Calculated properties

According to ωB97M-V/SMD//B3LYP-D4 with no outer waters, aqueous [Ir(C3H2O4)(H2O)4]⁺ (octahedral, singlet, ligand bound by 2 carboxyl O; ligand, in any protonation state: malonate) has a Wiberg bond index (WBI) for Ir–O(carboxyl) of 0.47, a minimum Ir–water Wiberg bond order of 0.33 and a largest Ir–water Wiberg bond order of 0.38.